First-principles data

CsKUBr6 in No. 216 / PBEsol+U (remark: doubtful: it includes the strain energy of another functional's geometry) / alloy formation enthalpy from the Fm-3m parent compounds Cs2UBr6 and K2UBr6 1.301 meV/atom